crystal, space group, functional, mean Bader charge (Fr) [e], mean Bader charge (Ni) [e], mean Bader charge (Ga) [e], mean Bader charge (F) [e]
F6 Fr1 Ga1 Ni1, "Imma, #74", r2SCAN+U, 0.96, 1.52, 2.21, -0.78